In the lab, K2O (Fm-3m) shows a cohesive energy of 189.2 kcal/mol (atomization energy per formula unit). AFQMC gives antifluorite K₂O a cohesion energy of 2.662 eV per atom. AFQMC predicts that SbTeBr (space group P3m1) has a cohesion energy of 2.589 eV per atom.